{"formula": "amorphous mixed oxide of indium, gallium and zinc in the atomic proportions 5:1:6", "case": "36 Zn atoms, pristine structure from quench run 5", "xc": "r²SCAN", "remark": "not checked against measurements; a learned potential made the glass", "initial-state σ(ΔEB) of Zn 1s across atoms [eV]": 0.32, "initial-state min(EB) − ⟨EB⟩ for Zn 1s [eV]": -0.51, "highest initial-state Zn 1s core-level shift (CLS) with respect to the atoms' mean binding energy [eV]": 0.90}